- a-In2O3–Al2O3–ZnO (47.4 mol% In2O3, 25 mol% Al2O3, 27.6 mol% ZnO): r2SCAN+rVV10 (remark: a learned potential made the glass) density 5.631 g/cm³, Young's modulus 102 GPa, mean coordination of the cations 4.96, mean bond length 2.039 Å, formation energy -2.16 eV/atom
- a-Hf0.7La0.23Y0.07O0.87N0.65: r2SCAN with HSE06's shift (remark: a learned potential made the glass) theoretical Tauc gap 3.29 eV, refractive index at 633 nm 2.384
- a-La0.56Hf0.44O1.41N0.21: r2SCAN+rVV10 (remark: a learned potential made the glass) density 7.536 g/cm³, Young's modulus 97.2 GPa, mean coordination of the cations 6.29, mean bond length 2.334 Å, formation energy -3.45 eV/atom
- a-Ge33Te33Se34 (at.%): r2SCAN with HSE06's shift (remark: a learned potential made the glass) refractive index at 1550 nm 3.297
- a-Al2O3–PbO–TeO2 (17 mol% Al2O3, 29.2 mol% PbO, 53.8 mol% TeO2): r2SCAN with HSE06's shift (remark: a learned potential made the glass) theoretical Tauc gap 3.76 eV, refractive index at 633 nm 2.063
- a-Ge5Te21Se74 (at.%): r2SCAN with HSE06's shift (remark: a learned potential made the glass) refractive index at 1550 nm 3.111
- amorphous In68Sn32 oxide: r2SCAN+rVV10 (remark: a learned potential made the glass) density 6.753 g/cm³, Young's modulus 111 GPa, mean coordination of the cations 5.69, mean bond length 2.130 Å, formation energy -1.76 eV/atom
- amorphous Fe57Co16Ge15B12: r2SCAN (remark: a learned potential made the glass) density 7.719 g/cm³, mean coordination 11.9, mean bond length 2.519 Å, formation energy 0.0411 eV/atom
- a-SiO2–Na2O–TiO2 (88.3 mol% SiO2, 6.4 mol% Na2O, 5.3 mol% TiO2): r2SCAN+rVV10 (remark: a learned potential made the glass) density 2.262 g/cm³, Young's modulus 58.1 GPa, mean coordination of the cations 4.19, mean bond length 1.756 Å, formation energy -2.93 eV/atom
- a-Ta2O5–GeO2 (44.9 mol% Ta2O5, 55.1 mol% GeO2): r2SCAN with HSE06's shift (remark: a learned potential made the glass) theoretical Tauc gap 4.95 eV, refractive index at 633 nm 1.933
- a-HfO2–Al2O3–ZrO2 (65.2 mol% HfO2, 12.4 mol% Al2O3, 22.5 mol% ZrO2): r2SCAN with HSE06's shift (remark: a learned potential made the glass) theoretical Tauc gap 5.43 eV, refractive index at 633 nm 2.048
- amorphous Hf64Si10Zr9Te17 oxide: r2SCAN (remark: a learned potential made the glass) static dielectric constant 16.6
- amorphous Ge53Hf47 oxide: r2SCAN+rVV10 (remark: a learned potential made the glass) density 6.387 g/cm³, Young's modulus 88.7 GPa, mean coordination of the cations 5.14, mean bond length 1.955 Å, formation energy -2.64 eV/atom
- a-HfO2–Ta2O5–Sc2O3–TiO2 (75.7 mol% HfO2, 11.2 mol% Ta2O5, 7.1 mol% Sc2O3, 5.9 mol% TiO2): r2SCAN (remark: a learned potential made the glass) static dielectric constant 18.7
- a-SnO2–ZnO–Ga2O3 (73.6 mol% SnO2, 22.8 mol% ZnO, 3.6 mol% Ga2O3): r2SCAN with HSE06's shift (remark: a learned potential made the glass) refractive index at 633 nm 2.044
- a-Ge19Si14Sb24S43 (at.%): HSE06 (remark: a learned potential made the glass) theoretical gap without tail states 2.03 eV
- a-Ge48As5Se22S25 (at.%): r2SCAN with HSE06's shift (remark: a learned potential made the glass) refractive index at 1550 nm 3.334
- a-Ge22Si27Te23Se28 (at.%): r2SCAN (remark: a learned potential made the glass) static dielectric constant 12.2
- a-HfO2–Nb2O5–Al2O3 (84.4 mol% HfO2, 10.4 mol% Nb2O5, 5.2 mol% Al2O3): r2SCAN (remark: a learned potential made the glass) static dielectric constant 19.4
- a-ZrO2–BaO (60 mol% ZrO2, 40 mol% BaO): r2SCAN with HSE06's shift (remark: a learned potential made the glass) theoretical Tauc gap 5.28 eV, refractive index at 633 nm 1.996
- a-SiO2–Al2O3 (79.5 mol% SiO2, 20.5 mol% Al2O3): a learned potential density 2.360 g/cm³, number density 70.58 atoms/nm³, mean coordination of the cations 4.066
- a-Ta2O5–SiO2 (36.1 mol% Ta2O5, 63.9 mol% SiO2): r2SCAN+rVV10 (remark: a learned potential made the glass) density 4.984 g/cm³, Young's modulus 70.2 GPa, mean coordination of the cations 4.73, mean bond length 1.811 Å, formation energy -2.99 eV/atom
- amorphous Ge36Sb16Te31Se17: r2SCAN (remark: a learned potential made the glass) static dielectric constant 36.5
- a-In2O3–SnO2–SiO2–ZnO (22.7 mol% In2O3, 36.8 mol% SnO2, 27 mol% SiO2, 13.5 mol% ZnO): r2SCAN with HSE06's shift (remark: a learned potential made the glass) refractive index at 633 nm 1.940